With r2SCAN+rVV10, we obtain for a surface O atom (bonded to 4 Mg, and to Al of the adsorbate; 0.3 Å above the adsorbate-free surface's top heavy atom) beside the adsorbed product of the step AlMe3 → AlMe2* + Me* on MgO(100) (clean surface) (0.71 nm⁻² coverage) (remark: the product may have lower forms) a shortest O-Mg bond distance of 2.20 angstrom, a longest O–Mg bond of 2.30 angstrom and a bond length between surface O and adsorbate Al of 1.92 angstrom.